Ge1 Ti1 (P-6m2), lattice fixed to that of SnGe by DFT (PBEsol) -> density of electronic states g(E) within roughly 0.2 eV on either side of the Fermi level 0.966 states/eV per atom, spin polarisation near the Fermi level 64.86 %, maximum spin magnetic moment on a single atom 0.510 μ_B
Ga1 Hf1 Ir2 (I4/mmm) by MS1 -> density of electronic states g(E) within roughly 0.2 eV on either side of the Fermi level 0.218 states/eV per atom, ⟨vF⟩ 8.969 10⁵ m/s
Ge1 Ir1 Ti1 (P-6m2) by r²SCAN+SOC -> density of electronic states g(E) within roughly 0.2 eV on either side of the Fermi level 0.642 states/eV per atom, ⟨vF⟩ 4.276 10⁵ m/s
Bi2 Ge1 S1 Tl4 (I-42m) by HISS -> density of electronic states g(E) within roughly 0.2 eV on either side of the Fermi level 0.068 states/eV per atom
ScAuGe (P63mc), -1% uniaxial strain along [11-20] by HSE06 hybrid DFT -> density of electronic states g(E) within roughly 0.2 eV on either side of the Fermi level 0.221 states/eV per atom, energy relative to the unstrained structure 0.803 meV atom⁻¹, longitudinal stress in uniaxial tension (+) or compression (−) -1.359 GPa
Al2 Co1 Cu1 Ni1 (P3m1), [0001], [1-100] shear strain component = +4.5% by r²SCAN-L -> density of electronic states g(E) within roughly 0.2 eV on either side of the Fermi level 0.571 states/eV per atom, energy relative to the unstrained structure 4.037 meV atom⁻¹, shear stress component 2.248 GPa
Ca1 Sc1 Se2 (R-3m), lattice fixed to that of CaYSe2 by HSE12s+SOC -> density of electronic states g(E) within roughly 0.2 eV on either side of the Fermi level 0.456 states/eV per atom, ⟨vF⟩ 4.943 10⁵ m/s
Ge2 Te3 (R-3m) by rVV10 -> density of electronic states g(E) within roughly 0.2 eV on either side of the Fermi level 0.695 states/eV per atom
Co1 N2 Ti4 Zn1 (Amm2), -1.2% isotropic strain within the (010) plane by r2SCAN meta-GGA -> density of electronic states g(E) within roughly 0.2 eV on either side of the Fermi level 0.554 states/eV per atom, energy relative to the unstrained structure 4.755 meV atom⁻¹, mean in-plane stress σ∥ (positive = tensile) -5.434 GPa
As1 Nb1 P1 (P4/nmm), lattice fixed to that of HfAsP by OFR2 -> density of electronic states g(E) within roughly 0.2 eV on either side of the Fermi level 0.421 states/eV per atom
Sr2AuGe (Amm2), on the lattice of Sr2IrGe by OFR2 -> density of electronic states g(E) within roughly 0.2 eV on either side of the Fermi level 0.683 states/eV per atom, ⟨vF⟩ 3.523 10⁵ m/s
Al4 Cd1 Rh1 Y2 (Amm2) by r2SCAN meta-GGA -> density of electronic states g(E) within roughly 0.2 eV on either side of the Fermi level 0.326 states/eV per atom